First-principles data

Formula & System & Functional & Remark & Result \\
\hline
bare Ru(0001) & reaction Ru(acac)2(CO)2 → C12H13O6Ru* + H* (by C-H scission; Ru(acac)2(CO)2 = bis(acetylacetonato)dicarbonylruthenium), 1.57 nm² cell, gas at 10 Pa & transition-state theory on r²SCAN+rVV10 & this method missed its lab check on sticking probabilities; assumes that the H is carried off; the adsorbed molecule has a nearly broken bond; with estimated vibrations & log10 of net reaction events per site per second at 150 °C, disregarding competing reactions 3.7; log10 of net reaction events per site per second at 250 °C, disregarding competing reactions 4.1; log10 of net reaction events per site per second at 350 °C, disregarding competing reactions 4.0; log10 of net reaction events per site per second at 450 °C, disregarding competing reactions 4.0 \\
amorphous SiO$_{2}$ surface with an OH density of 4.1 nm⁻² & reaction [C2H3O2]* + MoO2Br2 → Br* + [C2H3O2]MoO2Br at a full inhibitor layer of acetic acid (bound by AcOH + OH* → C2H3O2* + H2O; 3.4 per nm²), less one molecule per cell,, 1.45 nm² surface unit cell, gas-phase pressure of 10 Pa & transition-state theory on HSE06-D3(BJ)//r²SCAN+rVV10 & not checked against measurements; one patch of a glass that a learned potential made; the slab has a lower form; with estimated vibrations & log10 of net reaction events per site per second at 250 °C, disregarding competing reactions -10.1; log10 of net reaction events per site per second at 400 °C, disregarding competing reactions -8.0; log10 of net reaction events per site per second at 550 °C, disregarding competing reactions -6.7 \\
amorphous Si$_{3}$N$_{4}$ with 4.3 NH$_{2}$ and 4.3 NH per 100 Å² of surface & reaction N-H* + HfI4 → N-HfI3* + HI at a full inhibitor layer of acetylacetone (enol) (bound by Hacac + NH2* → C5H7O2* + NH3; 3.4 per nm²), less one molecule per cell,, 1.16 nm² surface unit cell, gas-phase pressure of 10 Pa & transition-state theory on rev-vdW-DF2//r²SCAN+rVV10 & not checked against measurements; from a constrained structure, not a true saddle; its edge-sharing tetrahedra may be unusually reactive; one patch of a glass that a learned potential made; the slab has a lower form; with estimated vibrations & log10 of net reaction events per site per second at 150 °C, disregarding competing reactions -25.1; log10 of net reaction events per site per second at 250 °C, disregarding competing reactions -19.0; log10 of net reaction events per site per second at 350 °C, disregarding competing reactions -16.4 \\
bare W(110) & reaction Si(nBu)(OH)3 → C4H11O3Si* + H* (by O-H scission; Si(nBu)(OH)3 = butyltrihydroxysilane), 1.13 nm² cell, gas at 10 Pa & transition-state theory on r²SCAN+rVV10 & this method missed its lab check on sticking probabilities; the adsorbed molecule has a nearly broken bond; with estimated vibrations & log10 of net reaction events per site per second at 150 °C, disregarding competing reactions 4.3; log10 of net reaction events per site per second at 250 °C, disregarding competing reactions 4.3; log10 of net reaction events per site per second at 350 °C, disregarding competing reactions 4.3; log10 of net reaction events per site per second at 450 °C, disregarding competing reactions 4.2 \\